Calculations on an In atom (with a share of the trapped electrons; neighbours O at 2.18, 2.24, 2.40, 2.44 and 2.44 Å; nearest metal Ga at 2.64 Å; 4.46 Å from the defect) at interstitial H (charge -1; as a hydroxyl; nearest metals Ga at 2.4 Å, Zn at 2.6 Å, Ga at 2.6 Å, In at 2.7 Å and In at 2.9 Å) in a-InGaZnO4 (cooling rate 3 K/ps) with HSE06 ΔSCF on r2SCAN geometries (remark: not checked against measurements; a learned potential made the glass; metals trap two of the electrons, and in HSE06 such forms are almost never as stable as charge +1; includes a lasting rearrangement of the glass; without the cell's charged background, about 0.2 eV higher per unit of positive charge) yield a core-level In 3d binding-energy shift (relative to its element's mean in the defect-free film) of -0.10 eV.